Simulation summary

formula; space group; case; method; remark; result
Mg3BN3; P4/mmm; Li_Mg defect (4-fold site), 1 in 24; r²SCAN; -; "lattice parameter a 3.079 Å; unit-cell edge length c 7.849 Å; average bond length at the dopant site (4 nearest neighbors) 2.216 Å; ΔV/V (per-atom volumes) -0.274 %"
CaLa2CSn; P2/m; Ga_Sn defect, 1 in 6; DFT-LDA; doubtful: it includes the strain energy of another functional's geometry; substitution energy 1.42 eV
Mo4SSe2Te5; Cm; Br_Se defect (site 2 of 2), 1 in 4; r2SCAN+rVV10; -; substitution energy 0.86 eV
Hf2PtNiSi2; R3m; -; HISS; -; bulk modulus 176 GPa
CaAuAs; -; thin (11-20)-oriented layer, about 11 Å thick (on the ordered crystal's own axes); r²SCAN; -; mean density of states in a window of roughly ±0.2 eV centred on E_F 0.266 states/eV per atom
CsCaSbBr6(11-20) slab; P312; 11.0 Å film; HISS; -; calculated direct band gap 3.861 eV
PbSn4Te5; C2/m; Ag_Sn defect (site 2 of 2), 1 in 12; HSE; -; "calculated largest spacing between adjacent energy levels near the Fermi level 0.368 eV; calculated HOMO-LUMO energy gap ΔE_HL 0.000 eV"
Zr3Ti3Au2; Pmm2; neutral Ti_Zr defect (site 1 of 2), 32-atom cell, from the pure elements; vdW-DF3-opt2; doubtful: it includes the strain energy of another functional's geometry; defect formation enthalpy ΔH_f 0.13 eV
PuRu(1 1 0) slab; Pm-3m; 11.7 Å film; PBEsol+SOC; doubtful; total magnetic moment per atom 1.94 μ_B/atom
RuPt2; I4/mmm; -; r²SCAN; -; "lattice parameter a 2.736 Å; unit-cell edge length c 11.77 Å; density ρ 18.51 g cm⁻³; average nearest-neighbor distance ⟨d_NN⟩ 2.699 Å; shortest nearest-neighbor distance 2.699 Å"
Tl2PbZrS4; C2/c; -; HSE; -; "calculated largest spacing between adjacent energy levels near the Fermi level 1.490 eV; calculated HOMO-LUMO energy gap ΔE_HL 1.490 eV"
ZrO2; -; thin (110)-oriented layer, about 7 Å thick, with Se for the outermost O; HSE12s; -; conduction band minimum below the vacuum level 4.62 eV
K2TeI3Br; Fmm2; -; GGA-PBEsol; -; "reciprocal of the direction-averaged inverse hole effective mass 2.329 mₑ; G_H 4.89 GPa; VRH-averaged elastic modulus E 12.54 GPa; frequency of the highest optical mode at Γ in the computed cell 152.2 cm-1; K2TeI4–K2TeBr4 mixing energy (I4/mmm endmembers as reference) 4.831 meV/atom; polycrystalline Poisson's ratio ν (Hill average) 0.282"
PdAgO2; P2/m; -; DFT-LDA; -; ΔH_f -0.60 eV per atom
Mg2GaPN4; Pmn21; S_N defect (site 3 of 3), 1 in 16; r²SCAN; -; "lattice parameter a 6.407 Å; unit cell dimension b 5.678 Å; unit-cell edge length c 5.097 Å; avg. dopant–NN distance 2.193 Å; ΔV/V (per-atom volumes) 5.561 %"
CdBiSb(11-20) slab; P3m1; 8.5 Å film; GGA-PBEsol; -; mean density of states in a window of roughly ±0.2 eV centred on E_F 0.242 states/eV per atom
PtNi3(1 0 0) slab; I4/mmm; 7.2 Å film; HSE; doubtful: the cells may be in different spin or electronic states, so their differences needn't come from the stated change; work function 4.49 eV
Cs5Nb2S4Cl9; Immm; Ti_Nb defect, 1 in 4; WC; doubtful: it includes the strain energy of another functional's geometry; substitution energy -0.34 eV
Hg4BiS2Cl5; P21; Pb_Hg defect (site 2 of 4), 1 in 8; HSE; doubtful: it includes the strain energy of another functional's geometry; substitution energy -0.62 eV
Mg3ZnAl(1 1 0) slab; C2/m; 8.3 Å film; GGA-PBEsol; -; mean density of states in a window of roughly ±0.2 eV centred on E_F 0.471 states/eV per atom
AlGa3TeSeS2; Cm; -; HSE06+D3(BJ); -; calculated energy gap 1.79 eV
LaZrNi4Ga2; P-6m2; -; PET-OMat-S (machine-learned potential); -; "elastic tensor component C44 27.83 GPa; polycrystalline Poisson's ratio ν (Hill average) 0.337"
MgMnPd14; P4/mmm; neutral V_Pd defect (site 4 of 5), 32-atom cell; r2SCAN+rVV10; doubtful; net spin magnetisation per cell 13.37 μ_B
Sc4GaC2Sb; P-6m2; -; MACE-MPA-0 (machine-learned potential); -; "G_H 53.62 GPa; VRH-averaged elastic modulus E 132.7 GPa; elastic tensor component C11 173.3 GPa; elastic tensor component C12 62.43 GPa; elastic tensor component C13 38.22 GPa; elastic tensor component C33 142.4 GPa"
In3Al3P2Sb4; P1; neutral P-on-Al antisite (site 1 of 3), 24-atom cell; EV93; -; calculated HOMO-LUMO energy gap ΔE_HL 0.117 eV
alpha-Ti; -; -; HSEsol; -; mean density of states in a window of roughly ±0.4 eV centred on E_F 0.673 states/eV per atom
Mn2FePtNi4; P-1; -; GGA-PBEsol; -; "lattice parameter a 3.558 Å; unit cell dimension b 4.393 Å; unit-cell edge length c 6.712 Å; density ρ 10.78 g cm⁻³; average nearest-neighbor distance ⟨d_NN⟩ 2.478 Å; average distance from Fe to its 12 nearest neighbors 2.504 Å"
Ti2Pt2Pd; P4/mbm; -; HISS+SOC; -; mean density of states in a window of roughly ±0.2 eV centred on E_F 0.167 states/eV per atom
ScPtPdNi; Pmmm; neutral Pt_Sc defect, 32-atom cell; r²SCAN; -; "mean radial displacement of the defect's first coordination shell (positive outward) -0.027 Å; maximum atomic displacement in the host lattice 0.077 Å"
TaW4Si10; I4/mmm; -; r2SCAN+SOC; -; mean density of states in a window of roughly ±0.4 eV centred on E_F 0.161 states/eV per atom
Nb2Pd; Fmmm; Mo_Nb defect, 1 in 18; r2SCAN+SOC; -; mean density of states in a window of roughly ±0.4 eV centred on E_F 0.683 states/eV per atom
GdS2(0 0 1) slab; P21/c; 7.8 Å film; HSE; -; largest single-site spin moment (m_max) 7.006 μ_B